Simulation summary

r2SCAN+rVV10 run on CaTlI₃, Cd(Tl) center in a sheet, 1 out of 6 finished: total spin magnetic moment of the cell = 1 μB, maximum local spin moment = 0.427 μB
r2SCAN run on MoSi2-type Ti2Pd [I4/mmm], Na substituting for Ti, 1 in 18 (remark: doubtful) finished: substitutional energy = 2.75 eV
MGGAC run on Sc2Pd3Au4 [C2/m], (001) surface, 8.0 Å film finished: theoretical bandgap energy = 0.00 eV
HSE12 run on Hf₃In₄ [#127], (110)-oriented surface, 14.3 Å slab finished: theoretical bandgap energy = 0.00 eV